Simulation summary

Q: What does r²SCAN give for Zr3PdPt2ZnAl2 (space group Amm2, no. 38)?
A: The states at the Fermi level per eV per atom of its element (Zr 4d) is 0.84, the states at the Fermi level per eV per atom of its element (Pd 4d) is 0.13, the states at the Fermi level per eV per atom of its element (Pt 5d) is 0.20, the states at the Fermi level per eV per atom of its element (Zn 3d) is 0.009 and the states at the Fermi level per eV per atom of its element (Al 3p) is 0.39.